{"formula": "LiHgSnI3", "sg": "P21/m", "xc": "r2SCAN+rVV10", "field gradient Vzz (Hg) [×10²¹ V/m²]": -1.55, "field gradient's asymmetry (Hg)": 0.68}
{"formula": "Zr4AuInN2", "sg": "P-6m2", "xc": "r²SCAN", "field gradient Vzz (Au) [×10²¹ V/m²]": -51.4, "field gradient's asymmetry (Au)": 0.00, "quadrupole coupling size (Au) [MHz]": 680, "highest NQR line (Au) [MHz]": 340}
{"formula": "YMg3Au4", "sg": "P4/mmm", "xc": "r²SCAN", "field gradient Vzz (Au) [×10²¹ V/m²]": 2.81, "field gradient's asymmetry (Au)": 0.98, "quadrupole coupling size (Au) [MHz]": 37.2, "highest NQR line (Au) [MHz]": 21.4}
{"formula": "LaIrPtIn5", "sg": "Imm2", "xc": "r²SCAN", "field gradient Vzz (Ir) [×10²¹ V/m²]": 4.83, "field gradient's asymmetry (Ir)": 0.32}
{"formula": "CsSrHgI5", "sg": "C2/c", "xc": "r2SCAN+rVV10", "field gradient Vzz (Hg) [×10²¹ V/m²]": -9.06, "field gradient's asymmetry (Hg)": 0.24, "quadrupole coupling size (Hg) [MHz]": 84.8, "highest NQR line (Hg) [MHz]": 42.8}
{"formula": "LaAu4Zn9", "sg": "I4/mcm", "xc": "r²SCAN", "field gradient Vzz (Au) [×10²¹ V/m²]": -8.00, "field gradient's asymmetry (Au)": 0.98, "quadrupole coupling size (Au) [MHz]": 106, "highest NQR line (Au) [MHz]": 60.9}
{"formula": "Ba3Ru2OsO9", "sg": "R-3m", "xc": "r²SCAN", "field gradient Vzz (Os) [×10²¹ V/m²]": -2.42, "field gradient's asymmetry (Os)": 0.00}
{"formula": "Ti2IrGa3", "sg": "P63/mmc", "xc": "r²SCAN", "field gradient Vzz (Ir) [×10²¹ V/m²]": 7.57, "field gradient's asymmetry (Ir)": 0.06}
{"formula": "Cr2Pd6Au", "sg": "Fmmm", "xc": "r²SCAN", "field gradient Vzz (Au) [×10²¹ V/m²]": -8.81, "field gradient's asymmetry (Au)": 0.11}
{"formula": "Ca2PtSi3", "sg": "P6/mmm", "xc": "r²SCAN", "field gradient Vzz (Pt) [×10²¹ V/m²]": 49.5, "field gradient's asymmetry (Pt)": 0.00}
{"formula": "Hg2CrTa2Se6", "sg": "C2/m", "xc": "r2SCAN+rVV10", "field gradient Vzz (Hg) [×10²¹ V/m²]": 1.91, "field gradient's asymmetry (Hg)": 0.45, "quadrupole coupling size (Hg) [MHz]": 17.9, "highest NQR line (Hg) [MHz]": 9.23}
{"formula": "NiPd2AuAl4", "sg": "R-3m", "xc": "r²SCAN", "field gradient Vzz (Au) [×10²¹ V/m²]": 2.49, "field gradient's asymmetry (Au)": 0.00, "quadrupole coupling size (Au) [MHz]": 33.0, "highest NQR line (Au) [MHz]": 16.5}
{"formula": "AuSb4Te7", "sg": "P-3m1", "xc": "r2SCAN+rVV10", "field gradient Vzz (Au) [×10²¹ V/m²]": 2.39, "field gradient's asymmetry (Au)": 0.00, "quadrupole coupling size (Au) [MHz]": 31.6, "highest NQR line (Au) [MHz]": 15.8}
{"formula": "CsTlIrF6", "sg": "P312", "xc": "r²SCAN", "field gradient Vzz (Ir) [×10²¹ V/m²]": 44.8, "field gradient's asymmetry (Ir)": 0.00, "quadrupole coupling size (Ir) [MHz]": 884, "highest NQR line (Ir) [MHz]": 442, "field gradient's asymmetry (F)": 0.25}
{"formula": "Sr5Pt2Ga5", "sg": "C2/m", "xc": "r²SCAN", "field gradient Vzz (Pt) [×10²¹ V/m²]": 23.3, "field gradient's asymmetry (Pt)": 0.55}
{"formula": "Ca5IrAu2", "sg": "Pbam", "xc": "r²SCAN", "field gradient Vzz (Ir) [×10²¹ V/m²]": -14.7, "field gradient's asymmetry (Ir)": 0.26, "quadrupole coupling size (Ir) [MHz]": 290, "highest NQR line (Ir) [MHz]": 146, "field gradient Vzz (Au) [×10²¹ V/m²]": 6.10, "field gradient's asymmetry (Au)": 0.77}
{"formula": "Ba8NiPd2", "sg": "C2/m", "xc": "r2SCAN+rVV10", "field gradient Vzz (Ni) [×10²¹ V/m²]": -2.73, "field gradient's asymmetry (Ni)": 0.46, "quadrupole coupling size (Ni) [MHz]": 10.7, "highest NQR line (Ni) [MHz]": 5.53, "field gradient Vzz (Pd) [×10²¹ V/m²]": 7.31, "field gradient's asymmetry (Pd)": 0.38}
{"formula": "CrAs2F", "sg": "P-1", "xc": "r²SCAN", "field gradient Vzz (Cr) [×10²¹ V/m²]": 0.87, "field gradient's asymmetry (Cr)": 0.51, "quadrupole coupling size (Cr) [MHz]": 3.16, "highest NQR line (Cr) [MHz]": 1.64, "field gradient Vzz (F) [×10²¹ V/m²]": 12.0, "field gradient's asymmetry (F)": 0.04}
{"formula": "Y2ScAl2", "sg": "Immm", "xc": "r²SCAN", "field gradient Vzz (Y) [×10²¹ V/m²]": 4.20, "field gradient's asymmetry (Y)": 0.12}
{"formula": "PtCu2Au", "sg": "P4/mmm", "xc": "r²SCAN", "field gradient Vzz (Au) [×10²¹ V/m²]": 16.6, "field gradient's asymmetry (Au)": 0.00, "quadrupole coupling size (Au) [MHz]": 220, "highest NQR line (Au) [MHz]": 110}
{"formula": "ScRuPtAl", "sg": "Pmmm", "xc": "r²SCAN", "field gradient Vzz (Pt) [×10²¹ V/m²]": 24.1, "field gradient's asymmetry (Pt)": 0.23}
{"formula": "NaMgAuTe2", "sg": "P2/c", "xc": "r2SCAN+rVV10", "field gradient Vzz (Au) [×10²¹ V/m²]": -48.3, "field gradient's asymmetry (Au)": 0.13, "quadrupole coupling size (Au) [MHz]": 639, "highest NQR line (Au) [MHz]": 321}
{"formula": "BaIr2In2", "sg": "I4/mmm", "xc": "r²SCAN", "field gradient Vzz (Ir) [×10²¹ V/m²]": 5.48, "field gradient's asymmetry (Ir)": 0.00}
{"formula": "Sc3Au", "sg": "Immm", "xc": "r²SCAN", "field gradient Vzz (Au) [×10²¹ V/m²]": -15.7, "field gradient's asymmetry (Au)": 0.88, "quadrupole coupling size (Au) [MHz]": 208, "highest NQR line (Au) [MHz]": 117}